wurtzite AlN [P63mc], O on N's site next to Zr on Al's site, charge +1, spin 1/2, about Cs symmetry
functional: DD-PBE0 on HSE06 geometries
integrated spin density summed over all Al sites: 0.13 electrons
integrated spin density summed over all N sites: 0.16 electrons
integrated spin density summed over all O sites: 0.07 electrons
integrated spin density summed over all Zr sites: 0.64 electrons

alpha-Al2O3 [R-3c, rhombohedral], Al-site Nb, 0 charge state, S = 1, near-C3 symmetry
functional: HSE
integrated spin density summed over all Al sites: 0.05 electrons
integrated spin density summed over all Nb sites: 1.51 electrons
integrated spin density summed over all O sites: 0.44 electrons